Within HSE, Al₂TiO₅ (#2) is found to have a calculated energy band gap of 4.80 eV.
Within HSE, Na₂LiP₇ (#2) is found to have a calculated energy band gap of 2.79 eV.